Computed values

Task: estimate the DD-PBE0 on HSE06 geometries result for the boron-aluminum pair (B_Si–Al_Si) in α-quartz SiO₂ (charge -1, spin 1/2, about C1 symmetry, nucleus: O with 1 B at 1.44 Å and 1 Si at 1.59 Å, 2.35 Å from the atom with the most spin) (remark: HSE06, which gave the structure, may spread the hole too far).
Answer: isotropic part of the ¹⁷O hyperfine tensor -4.23 MHz, ¹⁷O anisotropic hfi parameter (A∥ − a)/2 -6.64 MHz, quadrupolar coupling constant χ of oxygen-17 -6.34 MHz and Voronoi spin population of the atom 0.032 electrons